Computed values

Cr₂Ag₂SbS₆ [C2/m], (010) surface plane, 16.1 Å thick film; DFT-LDA; valence band maximum below the vacuum level: 5.25 eV
SrMgGe₃ [Cmcm], (001) surface plane, 4.0 Å thick film; DFT (r2SCAN) (remark: doubtful); DOS near EF (about ±0.2 eV): 0.366 states/eV per atom
SnGeSe4 [C2/c]; rVV10 (remark: doubtful: it relaxed to a cell whose proportions differ from the given one's by over 8%); enthalpy of formation: -0.18 eV per atom
YCu₂O₄ [C2/c], Cd at the Cu position, 1/8 substitution; DFT (PBEsol) (remark: doubtful: it relaxed to a cell whose proportions differ from the given one's by over 8%); DOS near EF (about ±0.4 eV): 0.330 states/eV per atom; DOS spin polarization near EF: 21.26 %; total spin magnetic moment of the cell: 2.671 μ_B; largest local spin magnetic moment μ_spin: 0.355 μ_B